* 2-atom Mn cluster on a free-standing MoS2 monolayer with 1/16 of the top-layer S atoms removed, lowest-energy geometry found, no chemical reaction with the support: rev-vdW-DF2 (remark: the same calculation in r2SCAN+rVV10 missed its lab check; the flat form isn't level) E_bind per atom, free-atom reference (positive = stable) 2.50 eV
* a 4-atom Sb cluster on monolayer 1T-PtSe2, lowest form found, unreacted with the surface: r2SCAN+rVV10 (remark: this method missed its lab check) E_bind per atom, free-atom reference (positive = stable) 2.42 eV, energy to split into supported clusters of 2 and 2 atoms 2.96 eV
* Nb_5/TiC(100) (clean surface), lowest-energy geometry found, no chemical reaction with the support: PBEsol (remark: the same calculation in r2SCAN+rVV10 missed its lab check; the program warned about an electronic state) E_bind per atom, free-atom reference (positive = stable) 6.49 eV
* cluster of 4 Sb atoms on adsorbate-free Si(100) in the p(2×2) buckled-dimer reconstruction, lowest-energy geometry found, no chemical reaction with the support: r2SCAN+rVV10 (remark: this method missed its lab check) E_bind per atom, free-atom reference (positive = stable) 3.55 eV, energy to split into supported clusters of 2 and 2 atoms -0.80 eV
* Nb_6 cluster on the clean m-HfO2(-111) surface, lowest-energy geometry found, no chemical reaction with the support: HSE06+D3(BJ)//r2SCAN+rVV10 (remark: the same calculation in r2SCAN+rVV10 missed its lab check) E_bind per atom, free-atom reference (positive = stable) 4.93 eV, energy to split into supported clusters of 4 and 2 atoms 2.77 eV
* Co_5 cluster on the clean m-ZrO2(-111) surface, lowest-energy geometry found, no chemical reaction with the support: r2SCAN+rVV10 (remark: this method missed its lab check) E_bind per atom, free-atom reference (positive = stable) 3.18 eV, energy to split into supported clusters of 3 and 2 atoms 1.51 eV
* 3-atom niobium nucleus on clean WC(0001) (W-terminated), lowest-energy geometry found, no chemical reaction with the support: PBEsol (remark: the same calculation in r2SCAN+rVV10 missed its lab check; the program warned about an electronic state) E_bind per atom, free-atom reference (positive = stable) 6.95 eV
* cluster of 6 Sn atoms on a WS2 monolayer, lowest-energy geometry found, no chemical reaction with the support: rev-vdW-DF2 (remark: the same calculation in r2SCAN+rVV10 missed its lab check; the program warned about an electronic state) E_bind per atom, free-atom reference (positive = stable) 2.77 eV
* W_6 cluster on the clean m-WO3(001) surface, lowest-energy geometry found, no chemical reaction with the support: HSE06+D3(BJ)//r2SCAN+rVV10 (remark: the same calculation in r2SCAN+rVV10 missed its lab check; rests on an intact structure that is metastable against reacting with the surface) E_bind per atom, free-atom reference (positive = stable) 5.73 eV
* a 6-atom Sn cluster on monolayer MoTe2, lowest form found, unreacted with the surface: PBEsol (remark: the same calculation in r2SCAN+rVV10 missed its lab check; the program warned about an electronic state) E_bind per atom, free-atom reference (positive = stable) 2.98 eV
* 4-atom Bi cluster on Ru(0001) covered by a full monolayer of H in fcc hollow sites, lowest-energy geometry found, no chemical reaction with the support: RPBE (remark: the same calculation in r2SCAN+rVV10 missed its lab check) E_bind per atom, free-atom reference (positive = stable) 2.09 eV, energy to split into supported clusters of 2 and 2 atoms -0.47 eV
* 2-atom tin cluster supported on bare β-Si3N4(0001), lowest-energy geometry found, no chemical reaction with the support: PBEsol (remark: the same calculation in r2SCAN+rVV10 missed its lab check; the program warned about an electronic state; the surface is metastable, as it has a lower form) E_bind per atom, free-atom reference (positive = stable) 4.36 eV
* Mn_4/InP(110) (clean surface), lowest-energy geometry found, no chemical reaction with the support: HSE06+D3(BJ)//r2SCAN+rVV10 (remark: the same calculation in r2SCAN+rVV10 missed its lab check; an atom lies within the surface; rests on an intact structure that is metastable against reacting with the surface; its magnetic state differs between methods) E_bind per atom, free-atom reference (positive = stable) 2.55 eV
* 2-atom antimony cluster adsorbed on the hydrogen-passivated 4H-SiC(0001) surface (one H per outermost Si), lowest-energy geometry found, no chemical reaction with the support: HSE06+D3(BJ)//r2SCAN+rVV10 (remark: the same calculation in r2SCAN+rVV10 missed its lab check) E_bind per atom, free-atom reference (positive = stable) 1.61 eV